First-principles data

According to r²SCAN, O_i point defect near the SiO2-on-Si3N4 interface (within amorphous Si3N4, 2.4 Å off interface 1, attached to 2 Si in charge state q = 0, to 2 Si in charge state q = -2) (remark: one site in one model; a metastable level in HSE06; the same calculation in HSE06 missed its lab check) has a 0/-1 trap level above the valence band edge of amorphous Si3N4 of 1.48 eV and a -1/-2 trap level above the valence band edge of amorphous Si3N4 of 0.93 eV.